formula, symmetry, method, result, experiment
Mg3Rh3CuZn2, P-62m, DFT (r2SCAN), E_f -0.34 eV/atom, -
Fr2LiAcCl6, Fm-3m, r2SCAN + spin-orbit coupling, r2SCAN band gap with spin-orbit coupling 5.81 eV, -
NpIn3, Pm-3m, DFT (r2SCAN), minimum Np–In interatomic distance 3.28 Å, -
NaCuO, I4/mmm, DFT (r2SCAN), bandgap pressure coefficient αP 31.5 meV/GPa; computed dE_g/d ln V -1.64 eV; computed direct-gap volume deformation potential aV -1.46 eV; bulk modulus B 51.9 GPa, -
Ba4B2ON4, Cmce, DFT (r2SCAN), elastic stiffness C11 98.3 GPa; elastic stiffness C12 40.4 GPa; elastic stiffness C13 41.5 GPa; elastic stiffness C22 91.4 GPa; elastic stiffness C23 42.1 GPa; elastic stiffness C33 90.1 GPa, -
NaAcFeH6, P3m1, DFT (r2SCAN), splitting of the top two valence bands 0.29 eV, -
LaScNi17, R3m, DFT (r2SCAN), local magnetic moment on La -0.11 μ_B; local magnetic moment on Sc -0.14 μ_B, -
CrN, Pmmn, DFT (r2SCAN), highest spin moment in any atom-centred sphere 1.83 μ_B; total energy of the lowest non-AM ordering minus that of the lowest AM ordering -99 meV per magnetic atom, "CrN (orthorhombic, Pnma): ordered moment = 2.4 μB (for Cr)"